Computed values

## amorphous HfO2 with 6.7 F per nm², reaction Ru(tmm)(CO)3 → Ru(tmm)(CO)2* + CO (Ru(tmm)(CO)3 = tricarbonyl(trimethylenemethane)ruthenium) at a full inhibitor layer of butanethiol (bound by BuSH + F* → C4H9S* + HF; 4.2 per nm²), less one molecule per cell,, 1.19 nm² cell
ωB97M-V//r2SCAN+rVV10 results
remark: not checked against measurements; one patch of a glass that a learned potential made; the slab has a lower form
ETS − E(separated reactants): 0.89 eV
Ea from the adsorbed state: 1.75 eV
shift of the transition-state energy by the inhibitor, inhibited less uninhibited surface, each at its best site: 0.14 eV
reaction energy before product desorption, relative to the separated reactants: 0.63 eV
overall energy change of reaction from isolated reactants to isolated products: 0.64 eV

## non-crystalline RuO₂ skin on Ru(0001) carrying 3.8 OH groups per nm² (native oxide of ruthenium, modelled), reaction [C4H12NSi]* + Ru(EtCp)2 → EtCp* + [C4H12NSi]Ru(EtCp)* (Ru(EtCp)2 = bis(ethylcyclopentadienyl)ruthenium) at a full inhibitor layer of bis(dimethylamino)dimethylsilane (bound by SiMe2(NMe2)2 + H* → SiC4H12N* + C2H7N; 1.9 per nm²), less one molecule per cell,, supercell area of 1.57 nm²
r2SCAN+rVV10 results
remark: not checked against measurements; a structure isn't fully relaxed; from a constrained structure, not a true saddle; one patch of a glass that a learned potential made
ETS − E(separated reactants): 4.23 eV

## a-SiO₂ (4.1 OH/nm²), reaction O-[C3H9Si]* + Ta(NtBu)(NMe2)3 → O-Ta(NtBu)(NMe2)2* + [C3H9Si]NMe2 (Ta(NtBu)(NMe2)3 = (tert-butylimido)tris(dimethylamido)tantalum) at a full inhibitor layer of (dimethylamino)trimethylsilane (bound by SiMe3(NMe2) + H* → SiC3H9* + C2H7N; 2.8 per nm²), supercell area of 1.45 nm²
optB88-vdW//r2SCAN+rVV10 results
remark: not checked against measurements; from a constrained structure, not a true saddle; one patch of a glass that a learned potential made; the slab has a lower form
ETS − E(separated reactants): 1.63 eV
Ea from the adsorbed state: 2.57 eV

## bare TiN(100), reaction InMe3 → InMe2* + Me* (InMe3 = trimethylindium) at a full inhibitor layer of aniline (bound by aniline → C6H6N* + ½ H2; 4.5 per nm²), less one molecule per cell,, 1.78 nm² cell
optB88-vdW//r2SCAN+rVV10 results
remark: not checked against measurements; its electronic state is in doubt
ETS − E(separated reactants): -0.02 eV
Ea from the adsorbed state: 1.03 eV
shift of the transition-state energy by the inhibitor, inhibited less uninhibited surface, each at its best site: 0.65 eV